compound, space group, method, result
Co3Ni2Ir6, P-1, DFT (r2SCAN), density of states at the Fermi level with spin-orbit coupling 0.92 per eV per atom; binding energy per atom relative to free atoms (SOC included) 5.55 eV/atom
MoPaScO₆, #163, DFT (r2SCAN), density of states at the Fermi level with spin-orbit coupling 0.03 per eV per atom
Sn₂RuHf₆, #189, DFT (r2SCAN), density of states at the Fermi level with spin-orbit coupling 0.80 per eV per atom
Au6InSn, P4/mmm, DFT (r2SCAN), density of states at the Fermi level with spin-orbit coupling 0.28 per eV per atom
Ni₃Mg₂Sb, #166, DFT (r2SCAN), density of states at the Fermi level with spin-orbit coupling 0.54 per eV per atom
CsV2I8, P-1, r2SCAN+U+rVV10, density of states at the Fermi level with spin-orbit coupling 0.60 per eV per atom
Au₅Pd₆Sc, #71, DFT (r2SCAN), density of states at the Fermi level with spin-orbit coupling 0.29 per eV per atom
ZrNp₂Li₃S₆, #12, DFT (r2SCAN), density of states at the Fermi level with spin-orbit coupling 0.28 per eV per atom
PtSr₃LiO₆, #167, DFT (r2SCAN), density of states at the Fermi level with spin-orbit coupling 0.42 per eV per atom
ZnCuIr, #12, DFT (r2SCAN), density of states at the Fermi level with spin-orbit coupling 0.38 per eV per atom; binding energy per atom relative to free atoms (SOC included) 3.98 eV/atom
NiAu6Zn3, P21/m, DFT (r2SCAN), density of states at the Fermi level with spin-orbit coupling 0.36 per eV per atom
Cu₃PtSr₂Sb₄, #115, DFT (r2SCAN), density of states at the Fermi level with spin-orbit coupling 0.35 per eV per atom
V₆SiSb, #200, DFT (r2SCAN), density of states at the Fermi level with spin-orbit coupling 1.06 per eV per atom
V₂TiTe₆, #12, r2SCAN+rVV10, density of states at the Fermi level with spin-orbit coupling 0.47 per eV per atom
Sn₃Pd, #64, DFT (r2SCAN), density of states at the Fermi level with spin-orbit coupling 0.38 per eV per atom
MgTaRuRh, F-43m, DFT (r2SCAN), density of states at the Fermi level with spin-orbit coupling 0.07 per eV per atom; binding energy per atom relative to free atoms (SOC included) 5.73 eV/atom